## InTaS4 (P1)
r2SCAN+rVV10 results
formation energy from the elements: -0.90 eV/atom

## Nb8Mn12Be3Al (P2/m)
r²SCAN results
total magnetic moment per atom: 0.00 μB per atom

## orthorhombic MnMoC (Pmn2_1, #31)
r²SCAN results
density: 7.77 g cm⁻³
ΔE vs. competing phases: 44 meV per atom
cohesion energy: 5.56 eV/atom
density of states at the Fermi level: 0.32 per eV per atom

## tetragonal Pd2Ni2H (P4/mmm, #123)
GGA-PBEsol results
formation energy from the elements: 0.01 eV/atom

## trigonal Pt2Co3O7 (P3, #143)
r²SCAN results
maximum local magnetic moment: 2.54 μ_B
magnetization: 0.11 T
absolute DOS spin polarization at E_F: 57 %
ferromagnetic stabilization energy relative to the lowest competing magnetic order: 6 meV per magnetic atom

## NaHgAs (Pnma), start: HSE06
G0W0@HSE06 with spin-orbit coupling results
classification margin from one-shot GW: 0.81 eV
signed inversion gap at the G0W0 level (negative when bands are inverted): -0.81 eV
persistent inversion energy in the single-shot GW approximation: -0.81 eV

## monoclinic VO2F (C2/m, #12)
r2SCANh results
V/N: 11.2 A^3/atom

## orthorhombic Mn2SiO4 (Pnma, #62)
a study of an altermagnet's splitting in HSE06 (with r2SCAN+U's k-mesh correction) results
remark: from a coarse k-mesh
HSE06 mean altermagnetic band splitting: 0.019 eV